compound & space group & system & functional & remark & result & experiment \\
\hline
Nb3Ta2CN4 & No. 139 & - & r²SCAN & - & D(E) averaged from about 0.2 eV below to about 0.2 eV above E_F 0.392 states/eV per atom & - \\
Au2La & No. 191 & - & WC & - & D(E) averaged from about 0.2 eV below to about 0.2 eV above E_F 0.799 states/eV per atom; ⟨v_F⟩ 4.581 10⁵ m/s & - \\
Li2PtGa & F-43m & +1.5% biaxial strain in the (110) plane & r²SCAN & - & D(E) averaged from about 0.2 eV below to about 0.2 eV above E_F 0.327 states/eV per atom; ⟨v_F⟩ 8.936 10⁵ m/s & - \\
B2 AlRu & No. 221 & - & r²SCAN & - & D(E) averaged from about 0.2 eV below to about 0.2 eV above E_F 0.757 states/eV per atom; melting point 2615 K & melting point 2300 K (CsCl type) \\
HgBa & No. 221 & biaxial ε_∥ = -1%, (001) plane & PBE & - & D(E) averaged from about 0.2 eV below to about 0.2 eV above E_F 0.718 states/eV per atom; ⟨v_F⟩ 6.452 10⁵ m/s; energy difference ΔE with respect to the unstrained lattice 1.310 meV per atom; direction-averaged in-plane stress σ_ip (positive for tension) -0.482 GPa & - \\
B2 RuSi & - & pressurized to 6 GPa & r²SCAN & doubtful & D(E) averaged from about 0.2 eV below to about 0.2 eV above E_F 0.096 states/eV per atom & - \\
Mn3Co3GaGe & P4mm & - & r²SCAN & - & D(E) averaged from about 0.2 eV below to about 0.2 eV above E_F 0.773 states/eV per atom; spin polarization near E_F -28.30 %; largest single-site spin moment (m_max) 2.974 μ_B & - \\
γ-TiH & No. 131 & - & LDA & - & D(E) averaged from about 0.2 eV below to about 0.2 eV above E_F 0.595 states/eV per atom; ⟨v_F⟩ 2.406 10⁵ m/s & - \\
WReS3Te & P3m1 & - & vdW-DF2 & - & D(E) averaged from about 0.2 eV below to about 0.2 eV above E_F 0.440 states/eV per atom; largest single-site spin moment (m_max) 0.000 μ_B & - \\
CuMn & No. 166 & - & LDA & doubtful & D(E) averaged from about 0.2 eV below to about 0.2 eV above E_F 1.244 states/eV per atom; ⟨v_F⟩ 3.246 10⁵ m/s & - \\
NiPd2RuSi4 & No. 6 & +1.2% [100] uniaxial strain & PBEsol & - & D(E) averaged from about 0.2 eV below to about 0.2 eV above E_F 0.244 states/eV per atom; energy difference ΔE with respect to the unstrained lattice 1.034 meV per atom; uniaxial stress (tension positive) 2.163 GPa & - \\
SnSTe & No. 164 & - & PBE & - & D(E) averaged from about 0.2 eV below to about 0.2 eV above E_F 0.408 states/eV per atom & - \\